- CH3NH2/Ni(111): detailed balance with unit sticking on r²SCAN+rVV10//rev-vdW-DF2 (remark: the same calculation in rev-vdW-DF2 missed its lab check on binding energies) log10 of the rate constant for desorption in s⁻¹ at 200 °C 4.3, log10 of the rate constant for desorption in s⁻¹ at 300 °C 6.4, log10 of the rate constant for desorption in s⁻¹ at 400 °C 7.8
- hydroxylated monoclinic ZrO2(-111), with 4.5 bridging OH per nm², surface O atom (bonded to H and Zr; accepting an H bond from O; 0.8 Å above the adsorbate-free surface's top heavy atom) beside intact adsorbed EtOH, coverage 0.75 per nm²: r²SCAN+rVV10 (remark: a bond of the surface opens) oxygen–hydrogen bond length 0.96 Å, oxygen–zirconium bond length 2.13 Å, H···A contact length of the accepted hydrogen bond (D = O) 1.47 Å
- the gas-phase dissociative ionization e⁻ + ZrF2(NMe2)2 → ZrF2(NMe2) + NMe2⁺ + 2 e⁻: PBE0-D3(BJ)//ωB97X-D3(BJ) (remark: not checked against measurements; a ground state's spin is unsure; the ion is taken intact, though it has a lower isomer) thermochemical threshold at 0 K 12.30 eV
- Si(111) capped by a monolayer of H, one on each topmost Si, etch step (*Si)3SiH + H2O(g) + H2O(g) → (*Si)3Si(OH) + H2(g) + H2O(g) (H2O replacing H, with a second H2O as the proton's relay), cell area 1.15 nm²: r²SCAN+rVV10 (remark: this method missed its lab check on barriers) reaction barrier with respect to the adsorbed reactant 1.13 eV, ETS − E_separated reactants 0.63 eV, barrier for the reverse step, starting from the adsorbed products 1.55 eV, overall barrier including desorption (largest rise from any state to a later one) 1.13 eV
- AlH2(MeCp) adsorbed on Al/Sc-terminated Al3Sc(111): rev-vdW-DF2 (remark: some starts fell apart, so it may be short-lived) longest intra-adsorbate Al-H bond length 1.81 Å
- gas-phase dissociation MoCpBr2⁻ → MoCpBr + Br⁻: ωB97M-V//ωB97X-D3(BJ) (remark: not checked against measurements) ΔE of dissociation at 0 K 1.96 eV
- diamond (carbon), Ge_C-O_C pair, most favourable atomic arrangement for each defect charge: r²SCAN charge-state transition level (+1/0) referenced to the VBM 1.65 eV, d(ET − EV)/dp, +1/0 level -3 meV/GPa, ∂(E_CBM − ε(+1/0))/∂P 8 meV/GPa
- (101) face of α-cristobalite (SiO2) bearing 4.9 single silanol groups per square nanometre, ordered monolayer of the silanetriol C12H25F3O3Si (O-H* + R-Si(OH)3 → O-Si(OH)2R* + H2O, R = 12,12,12-trifluorododecyl), Γ = 2.45 molecules nm⁻², 1/cell: BEEF-vdW on rev-vdW-DF2 geometries (remark: this kind of calculation missed its lab check; such changes were mostly too negative; the silanes aren't cross-linked) work function shift ΔΦ on coating (vacuum-level step, excluding band bending) 0.36 eV